DFT results

formula; symmetry; system; theory; remark; electronic density of states near the Fermi level (within about 0.4 eV) [states/eV per atom]
1T-titanium(IV) selenide; No. 164; tellurium on the titanium site, 1 out of 9; r2SCAN+D3(BJ); doubtful: the average over energy may be far from the value at the Fermi level itself, and can even change the other way; 0.245